With DFT-r2SCAN, we obtain for OsLaRa$_{2}$O$_{6}$ (Fm$\bar{3}$m) (biaxial ε$_{∥}$ = +3%, (001) plane) a net moment of 0.3 μB per atom.